DFT results

DFT (PBE) run on ordered Ba0.5Sr0.5TiO3 [Pm], -1.2% biaxial strain in the (001) plane finished: longest Ba–X distance (X = first-shell neighbor) = 3.062 angstrom, ε_zz (z normal to the (001) plane) = 2.102 %
r2SCAN meta-GGA run on SnTi2Ba3O9 [Cmmm], at 5 GPa finished: longest Ba–X distance (X = first-shell neighbor) = 2.875 angstrom, ΔV/V = -2.694 %